Computed values

DFT-HSE06 run on In5NP2As2 in R3m, -2.4% biaxial strain parallel to (0001) finished: E_strain = 12.43 meV atom⁻¹, average in-plane stress (tensile positive) = -3.436 GPa